We ran r2SCAN+rVV10 on WCo₄NiSi₉ [R3m] (remark: doubtful: it includes the strain energy of another functional's geometry) and found that its formation energy from the elements is -0.35 eV atom⁻¹.

When CrRh2 [I4/mmm] is calculated with AM05, the formation energy from the elements is -0.08 eV atom⁻¹.

We ran MACE-MPA-0 (machine-learned potential) on Ta8In [I4/mmm] and found that its formation energy from the elements is 0.03 eV atom⁻¹.

We ran optB88-vdW on LuGaSn₂ [P4/nmm] (remark: doubtful: it includes the strain energy of another functional's geometry) and found that its formation energy from the elements is -0.32 eV atom⁻¹.

When K₂NaLaF₆ [P4/mcc] is calculated with DFT (r2SCAN), the formation energy from the elements is -3.47 eV atom⁻¹.

We ran DFT-PBEsol on La₂Fe₂CSi₂ [C2/m] and found that its formation energy from the elements is -0.64 eV atom⁻¹.

When CaCrCl₆ [R-3] is calculated with DFT (r2SCAN), the formation energy from the elements is -1.67 eV atom⁻¹.

When Ge₅Si₄C₃ [Pm] is calculated with rMS-RPBEl (remark: doubtful: it includes the strain energy of another functional's geometry), the formation energy from the elements is 0.41 eV atom⁻¹.

When Ba₂SrIn₂As₄ [C2/m] is calculated with hybrid DFT (HSE06), the formation energy from the elements is -0.99 eV atom⁻¹.

When Ta2Nb2Ru5Co [P-1] is calculated with hybrid DFT (HSE06) (remark: doubtful: it includes the strain energy of another functional's geometry), the formation energy from the elements is -0.36 eV atom⁻¹.

We ran SOGGA on Ti₄Pd₃Pt [Fmm2] and found that its formation energy from the elements is -0.66 eV atom⁻¹.

We ran AM05 on BaMg2Ag3 [P4/mmm] (remark: doubtful: it includes the strain energy of another functional's geometry) and found that its formation energy from the elements is -0.14 eV atom⁻¹.

We ran DFT-PBEsol on ordered In₀.₈Al₀.₂Sb₀.₄As₀.₆ [R3m] and found that its formation energy from the elements is -0.14 eV atom⁻¹.

When KCdFBrCl [P1] is calculated with PET-MAD-S 1.6 (machine-learned potential), the formation energy from the elements is -2.00 eV atom⁻¹.

When MgHgCdS₃ [P3m1] is calculated with PET-OMAD-S+D3(BJ) (machine-learned potential), the formation energy from the elements is -0.79 eV atom⁻¹.

We ran DFT (r2SCAN) on Ti₁₅Ru [Pm-3m] and found that its formation energy from the elements is -0.02 eV atom⁻¹.